formula; symmetry; case; method; theoretical smallest direct gap [eV]
tetragonal silver tetrabromomercurate(II); I-42m; (101) facet, 16.1 Å thick film; r²SCAN+SOC; 1.705
triclinic PdSe6I2; P-1; freestanding sheet, 1 monolayer; HSE03; 2.049